First-principles data

## Nb2WCrC2 (space group P4mm), (110) surface plane, 8.9 Å film
GGA-PBEsol results
WF: 4.51 eV

## scandium monogermanide, (001)-cut slab, about 10 Å thick, with Lu for the outermost Sc
r²SCAN results
WF: 2.68 eV

## Pd5Zn2Al (space group I4/mmm), (100) surface, 8.0 Å film
GGA-PBEsol results
remark: doubtful
WF: 4.73 eV

## YCu2Zn (space group Pnma), (100) surface plane, 6.8 Å film
MVS results
WF: 4.14 eV

## VTa2NbC4 (space group R3m), (11-20) surface, 6.2 Å film
HISS results
WF: 4.28 eV

## ordered WSi1.5Ge0.5 (space group Amm2), (010) surface plane, 6.9 Å film
r²SCAN results
WF: 4.33 eV

## Ba2Rh (space group P42/mnm), (001) surface plane, 11.4 Å film
r2SCAN+SOC results
WF: 2.24 eV

## Ta4MoCr (space group P4/mmm), (110) surface plane, 4.5 Å film
r2SCAN+rVV10 results
WF: 4.69 eV

## Cu5Sb (space group C2/m), (010) surface plane, 3.7 Å film
r2SCAN+SOC results
WF: 4.27 eV

## Hf4MoPd3 (space group P4/mmm), (110) surface, 4.6 Å film
HSE12s results
WF: 3.91 eV

## Y3AsS2 (space group P-3m1), (10-10) surface, 13.6 Å film
LDA results
WF: 3.61 eV

## Co4Pd (space group R-3m), (10-11) surface plane, 8.8 Å film
GGA-PBEsol results
WF: 4.71 eV

## PtPd2Ge4 (space group R-3m), (11-20) surface plane, 3.9 Å film
HSE06 results
WF: 4.80 eV

## CoPd2 (space group C2/m), (001) surface plane, 11.9 Å film
HISS results
remark: doubtful
WF: 4.55 eV

## ScHfN2 (space group P4/mmm), (110) surface plane, 6.7 Å film
r2SCAN+D3(BJ)+SOC results
WF: 1.94 eV

## BaPt2CuGa4 (space group R-3m), (10-10) surface plane, 3.7 Å film
GGA-PBEsol results
WF: 4.01 eV

## TaAgS2 (space group P63/mmc), (10-10) surface plane, 11.4 Å film
GGA-PBEsol results
WF: 4.40 eV

## Zr2Sn (space group I4/mcm), (101) surface plane, 6.6 Å film
v2-sregTM results
WF: 3.64 eV

## ZrNiAuAl (space group P-3m1), (10-10) surface plane, 11.0 Å film
HISS+SOC results
WF: 3.78 eV

## Cu3Au-type NbIr3, (311) surface plane, 7.0 Å film
BLYP results
WF: 4.03 eV

## CuZn2Al (space group I4/mmm), (100) surface plane, 5.6 Å film
r²SCAN results
WF: 4.51 eV

## ScZnIn2, (001)-cut slab, about 7 Å thick ({0001} on the underlying hexagonal axes), with Mg for the outermost In
r²SCAN results
WF: 3.72 eV

## CrRh3 (space group P-6m2), (11-20) surface plane, 5.3 Å film
r²SCAN results
WF: 4.57 eV

## PdNiSn4 (space group P21/c), (010) surface, 13.9 Å film
r²SCAN results
WF: 4.25 eV

## SrCuAs, (11-20)-cut slab, about 8 Å thick (on the ordered crystal's own axes), with Sb for the outermost As
r²SCAN results
WF: 3.17 eV

## IrPt, (001)-cut slab, about 8 Å thick
TM results
WF: 5.66 eV

## Sc5Al3 (space group P4/mmm), (110) surface plane, 11.0 Å film
r²SCAN results
WF: 3.35 eV

## Mg4SnSb (space group P4/mmm), (101) surface plane, 7.8 Å film
GGA-PBEsol results
remark: doubtful
WF: 3.66 eV

## Mg4IrPdIn2 (space group P-6m2), (11-20) surface, 9.2 Å film
HSE06 results
WF: 4.03 eV

## ZrNiSi (space group P4/nmm), (001) surface, 19.0 Å film
GGA-PBEsol results
WF: 3.07 eV

## SrMgAg, (100) film, about 9 Å thick (on the ordered crystal's own axes)
BLYP results
WF: 2.69 eV

## Ru4Rh (space group P-3m1), (10-10) surface plane, 9.3 Å film
GGA-PBEsol results
WF: 4.93 eV